Simulation summary

With PBEsol, we obtain for a (010)-oriented monoclinic HfTiSi₂ surface (P2₁/m) (5.6 Å film) (remark: doubtful: it includes the strain energy of another functional's geometry) a surface energy of 2.1 J/m2.
With PBE+D3(BJ), we obtain for a (112̄0)-oriented trigonal MgZn₃O₄ surface (P3m1) (6.5 Å film) (remark: doubtful: it includes the strain energy of another functional's geometry) a surface energy of 1.5 J/m2.
Calculations on a (112̄0)-oriented trigonal Cu₂AlGaO₄ surface (P3̄m1) (5.9 Å film) with PBE+D3(BJ) (remark: doubtful: it includes the strain energy of another functional's geometry) yield a surface energy of 1.6 J/m2.
With PBEsol, we obtain for a (110)-oriented tetragonal HfZrO₄ surface (I4₁/a) (3.6 Å film) a surface energy of 1.0 J/m2.